DFT results

Formula	Space group	Case	Theory	Remark	Result
bare siloxane-terminated α-quartz SiO₂(0001)	-	reaction ZrCl4 → ZrCl3* + Cl* (dissociative adsorption), 1.44 nm² surface cell	r²SCAN+rVV10	this method missed its lab check on barriers; another bond may react more easily; may be largely strain	reverse barrier 0.01 eV
reaction Cu(CH3CH(CH2)CH3)* + H* → Cu* + CH3CH(CH3)CH3* on Al/Cu-terminated η2-CuAl(001) (axes b < c < a)	-	-	harmonic transition-state theory on rev-vdW-DF2	this method missed its lab check on barriers	log10 of the backward rate constant in s⁻¹ (300 °C, per site at unit coverages) 4.0
pristine monoclinic HfO₂(1̄11)	-	C atom (in C3H10NSi; bonded to 3 H and Si; one of 3 alike) of reacted SiMe3(NHSiMe3) (split into C3H9Si (on O) and C3H10NSi (on Hf)), 0.76 nm⁻² coverage	r²SCAN ΔSCF on r²SCAN+rVV10 geometries	not checked against measurements; other products may be lower	core-level C 1s binding-energy shift (relative to C bonded to 3 H and Si in gaseous SiMe3(NHSiMe3)) -0.45 eV; initial-state part of the C 1s shift (relative to C bonded to 3 H and Si in gaseous SiMe3(NHSiMe3)) 0.41 eV
the aqueous cleavage of the Si-O bond of SiF3-OAl(OH)3⁻ (a cluster model of a silicate of Al) by water	-	3 further explicit waters, in pure water, associative path	ωB97M-V/C-PCM//B3LYP-D4	this method missed its lab check; includes the metal's uptake of water; the metal may hold too few waters; forms with a further bridge, which can be much lower, were left out	Gibbs energy of the third intermediate relative to the separated reactants (adduct, 25 °C) 9.9 kJ/mol; Gibbs energy of the fourth transition state relative to the separated reactants (Si-O forms, 25 °C) 27.3 kJ/mol; Gibbs energy of the fourth intermediate relative to the separated reactants (adduct, 25 °C) 20.4 kJ/mol; Gibbs energy of the fifth intermediate relative to the separated reactants (adduct, 25 °C) 32.6 kJ/mol; Gibbs energy of the sixth transition state relative to the separated reactants (Si-O breaks, 25 °C) 48.2 kJ/mol; Gibbs energy of the product complex relative to the separated reactants (25 °C) 13.6 kJ/mol
InGaZnO₄ (amorphous, low density, 5.24 g/cm³)	-	Zn atom (bonded to 3 O; to 4 O without the defect; 1.60 Å from the defect) at an O vacancy with one H 3.1 Å away (charge -1; as H on metal; the missing O was bonded to 1 In, 2 Ga and 1 Zn; the metals nearest to the vacant site are Zn at 1.6 Å, In at 2.0 Å, Ga at 2.3 Å, In at 3.2 Å and Ga at 3.4 Å)	LAK on r²SCAN geometries	such values missed their lab check; a learned potential made the glass; it may ionize in a larger cell; metals trap two of the electrons, and in HSE06 such forms are almost never as stable as charge +1	quadrupole coupling C_Q of ⁶⁷Zn 18.0 MHz
PF₃-precovered Mo(110) (3.6 PF₃ per nm²) with adsorbed CHOH	-	1.12 nm² surface supercell	rev-vdW-DF2	this method missed its lab check on clean surfaces	formation energy (against CH4(g), H2O(g) and H2(g)) 0.76 eV
SiMeCl3 adsorbed on bare monoclinic ZrO2(-111)	-	molecularly adsorbed at 0.75 per nm²	r²SCAN+rVV10	not checked against measurements; at best metastable, as a reacted form is lower in r2SCAN+rVV10	adsorption energy (negative if bound) -1.46 eV
3C-silicon carbide	F4̄3m	C_Si–Al_Si pair, 3C polytype, charge 0, spin 1/2, about Cs symmetry, nucleus: C with 4 Si at 1.88 to 1.89 Å, 2.98 Å from the atom with the most spin, mean of 2 alike	HSE06	-	principal ¹³C hyperfine value (smallest in size) 3.11 MHz; principal ¹³C hyperfine value (middle in size) 3.32 MHz; principal ¹³C hyperfine value (largest in size) 20.9 MHz; core-polarization part of the isotropic ¹³C hyperfine coupling -6.48 MHz